Simulation summary

Crystal, Symmetry, System, Method, Remark, Lattice thermal conductivity at 300 K (free paths limited by boundaries to 20 nm) [W/(m K)], Lattice thermal conductivity at 300 K (free paths limited by boundaries to 100 nm) [W/(m K)], Lattice thermal conductivity at 300 K (free paths limited by boundaries to 1000 nm) [W/(m K)]
3C-SiC, F-43m, "Ca on C's site, charge +2, Ca relaxed off the site, no free-carrier scattering, 1e20 defects/cm³", r2SCAN + T-matrix and Boltzmann transport, this method missed its lab check on dopants that give free carriers; the defect's scattering is probably a little low; may not be converged in the phonon mesh, 25.9, 50.0, 77.4